A (100)-oriented surface of cubic ZrRh3B (zirconium rhodium boride) (Pm-3m, No. 221) was studied in r2SCAN meta-GGA, where its vacuum work function equals 3.7 eV.